Calculated properties

CoB (space group Pnma, No. 62), +1.6% (001) biaxial strain by r2SCAN+rVV10 → density of states within about 0.2 eV of the Fermi level 0.230 states/eV per atom, energy relative to the unstrained cell 6.238 meV/atom, mean in-plane stress, positive in tension 8.066 GPa